DFT results

r2SCAN+rVV10 gives ZnSe(110) deposited on SrY2O4(001) an ideal work of separation of 0.677 J m⁻², a shortest nearest-neighbor distance across the interface of 1.92 angstrom and an interfacial dipole of 1.28 eV.

r2SCAN+rVV10 predicts that the N-terminated δ-MoN-structured MoN(11−20)/Rh(111) interface has an ideal work of separation of 2.53 J m⁻², a W_adh (upper limit 2 × metal surface energy) of 2.53 J m⁻², an equilibrium wetting angle θeq of 93.1 degrees and an interlayer distance at the interface of 0.993 angstrom.

r2SCAN+rVV10 gives BaZrN2(001) deposited on WSe2(0001) an ideal work of separation of 0.495 J m⁻², a shortest nearest-neighbor distance across the interface of 3.50 angstrom and an interfacial dipole of -1.74 eV.

r2SCAN+rVV10 gives HfB12(111) deposited on Ti(0001) an ideal work of separation of 8.73 J m⁻², a shortest nearest-neighbor distance across the interface of 2.31 angstrom and a contact potential across the interface of 1.31 eV.

r2SCAN+rVV10 predicts that ScTe(10-11) deposited on BAs(110) has a shortest nearest-neighbor distance across the interface of 2.24 angstrom and an interfacial dipole of -1.46 eV.

r2SCAN+rVV10 with HSE06 band edges predicts that the PdSe2/InSe vdW heterojunction has a conduction band offset Ec(PdSe2) − Ec(InSe) of 0.385 eV.

r2SCAN+rVV10 with HSE06 band edges predicts that Fd-3m ZrW2(110) on I-42d CuAlS2(110) (remark: this method failed a lab check: a barrier's change between two metals on one substrate) has an n-type Schottky barrier of 1.29 eV and a p-type Schottky barrier of 1.84 eV.

r2SCAN+rVV10 predicts that I4/mmm Ba2ZnN2(001) on Pca21 PtGeSe(010) has an ideal work of separation of 0.882 J m⁻², a shortest nearest-neighbor distance across the interface of 3.31 angstrom and an interfacial dipole of -3.64 eV.

r2SCAN+rVV10 with HSE06 band edges predicts that rhombohedral InSe(0001) grown on t-ZrO2(101) has a valence band offset Ev(InSe) − Ev(ZrO2) of 2.53 eV and a conduction band offset Ec(InSe) − Ec(ZrO2) of -2.04 eV.

r2SCAN+rVV10 with HSE06 band edges gives Pm-3m TlCl(110) on Pm-3m TlBr(110) a valence band offset Ev(TlCl) − Ev(TlBr) of -0.377 eV and a conduction band offset Ec(TlCl) − Ec(TlBr) of 0.0381 eV.

r2SCAN+rVV10 with HSE06 band edges gives an Al(111) contact to single-layer SnS2 (remark: the sheet didn't stay whole; this method failed a lab check: a barrier's change between two contacts, against spectra) an n-type Schottky barrier of 0.962 eV and a p-type Schottky barrier of 1.50 eV.

r2SCAN+rVV10 predicts that the β-NaFeO2-structured LiGaO2(010)/Au(111) interface (remark: this method failed a lab check: a work of adhesion's change between two substrates) has an ideal work of separation of 1.02 J m⁻², a W_adh (upper limit 2 × metal surface energy) of 1.02 J m⁻² and an equilibrium wetting angle θeq of 99.8 degrees.

r2SCAN+rVV10 gives PtSb(10-10) deposited on Ti3AlC2(0001) an ideal work of separation of 3.42 J m⁻², a shortest nearest-neighbor distance across the interface of 2.57 angstrom and a contact potential across the interface of -0.211 eV.

r2SCAN gives Ca2PI (No. 166) an electronic contribution to the dielectric constant from r2SCAN of 5.45.

r2SCAN gives Ge in Cu at 900 K a free energy change per solute atom on segregation from the bulk to grain boundaries of -0.376 eV, a grain boundary segregation energy for the lowest-energy site of -0.565 eV and a ΔV per solute atom of 3.68 Å3.

r2SCAN+rVV10 predicts that Sc4GaTe3 (P2/c) has a ΔEf of -1.19 eV per atom.

r2SCAN+rVV10 gives CF on BiTeCl an Eb of 10.7 meV/Å^2 and a van der Waals gap of 2.91 angstrom.

r2SCAN+rVV10 gives Ag(111) on ZrO2(101) (tetragonal zirconia structure) (remark: this method failed a lab check: a work of adhesion's change between two substrates) an ideal work of separation of 0.670 J m⁻², a W_adh (upper limit 2 × metal surface energy) of 0.667 J m⁻² and an equilibrium wetting angle θeq of 117 degrees. In the lab, Ag on ZrO2 shows a work of adhesion of 0.43 J/m² (liquid metal).

r2SCAN+rVV10 predicts that PdCu3(100) deposited on BiOF(001) has a shortest nearest-neighbor distance across the interface of 2.10 angstrom and an interfacial dipole of 0.689 eV.

r2SCAN with HSE06 band edges gives amorphous HfO2 with an Ir3Cd overlayer (remark: a learned potential made the glass; doubtful) a p-type Schottky barrier of 3.64 eV.

r2SCAN+rVV10 gives TiAl(101) deposited on ThS2(001), fit 2 a shortest nearest-neighbor distance across the interface of 2.38 angstrom and an interfacial dipole of 0.762 eV.

r2SCAN+rVV10 gives a NiSi2(111) contact to single-layer HfS2 a rigid work of separation of 0.375 J m⁻², an equilibrium interlayer distance deq of 2.86 angstrom, a contact work function of 4.64 eV and a shift of the vacuum level caused by the 2D overlayer of 0.548 eV.

r2SCAN+rVV10 gives CdSiAs2(110) deposited on CdTe(110) an ideal work of separation of 0.463 J m⁻², a shortest nearest-neighbor distance across the interface of 2.57 angstrom and an interfacial dipole of 0.0929 eV.

r2SCAN+rVV10 predicts that a Cu(111) contact to single-layer TiS3 (remark: the sheet didn't stay whole) has a rigid work of separation of 1.93 J m⁻², an equilibrium interlayer distance deq of 2.15 angstrom, a contact work function of 4.86 eV and a shift of the vacuum level caused by the 2D overlayer of 0.206 eV.

r2SCAN+rVV10 with HSE06 band edges predicts that KZnF3(110) grown on CuInSe2(110) has a valence band offset Ev(KZnF3) − Ev(CuInSe2) of -3.87 eV and a conduction band offset Ec(KZnF3) − Ec(CuInSe2) of 1.77 eV.

r2SCAN+rVV10 predicts that Zr(0001) deposited on IrAs3(110) (remark: this method failed a lab check: work of separation) has an ideal work of separation of 4.07 J m⁻².

r2SCAN+rVV10 with HSE06 band edges predicts that Ca(OH)2 on GeS has a conduction band offset Ec(Ca(OH)2) − Ec(GeS) of 1.99 eV.

r2SCAN+rVV10 gives the MoTeS/HfSe2 vdW heterojunction an Eb of 15.6 meV/Å^2, a van der Waals gap of 3.37 angstrom and an interfacial dipole of 0.0364 eV.

r2SCAN+rVV10 with HSE06 band edges gives R-3m CdCN2(11-20) on Pnma GeSe(100) a valence band offset Ev(CdCN2) − Ev(GeSe) of -0.518 eV and a conduction band offset Ec(CdCN2) − Ec(GeSe) of 1.75 eV.

r2SCAN+rVV10 gives Cu2O(110) deposited on BaZrN2(001) an ideal work of separation of 2.18 J m⁻², a shortest nearest-neighbor distance across the interface of 1.79 angstrom and an interfacial dipole of 2.14 eV.

r2SCAN+rVV10 with HSE06 band edges predicts that CaO(100) grown on rhombohedral Al2O3(0001) has a valence band offset Ev(CaO) − Ev(Al2O3) of 1.95 eV and a conduction band offset Ec(CaO) − Ec(Al2O3) of -0.935 eV.

r2SCAN+rVV10 gives Mo3Te4(11-20) deposited on Cu2CdSiTe4(103) (remark: this method failed a lab check: work of separation) an ideal work of separation of 0.400 J m⁻².